DFT results

Within revPBE, a (001)-oriented surface of tetragonal GaAl2 [I4/mmm] (5.9 Å thick) (remark: doubtful: it includes the strain energy of another functional's geometry) is found to have a surface energy of 0.9 J/m².